Q: What does HISS give for the (0001) face of Co₂Sn₃ intermetallic (P6₃/mmc, No. 194) (thickness t = 12.6 Å) (remark: doubtful: it includes the strain energy of another functional's geometry)?
A: The E_surf is 1.0 J m-2.